{"formula": "the reaction cyclo[C(C(CH)(CH2))CCHC(CH3)CHCH]* → cyclo[C(C(CH)(CH2))CCHC(CH2)CHCH]* + H* on Ru(10-15)", "xc": "rev-vdW-DF2", "C-H separation at the saddle point for the dissociating bond [Å]": 1.54, "TS imaginary mode frequency with a frozen slab (absolute value) [cm-1]": 916, "net Bader charge on the adsorbate in the activated complex [e]": -1.26, "ZPE correction to Ea,fwd [eV]": -0.15}